LDA predicts that LaCe$_2$Ir$_9$ [R3m, no. 160] has a mixing energy relative to LaIr$_3$ and CeIr$_3$ in the R-3m structure of 6.480 meV per atom.

r²SCAN predicts that La$_2$CeIr$_9$ [R3m, no. 160] has a mixing energy relative to LaIr$_3$ and CeIr$_3$ in the R-3m structure of 4.415 meV per atom.